Formula	Symmetry	Method	Volume [Å³/atom]
TiMo5	P2/m	MACE-MPA-0 (machine-learned potential)	15.8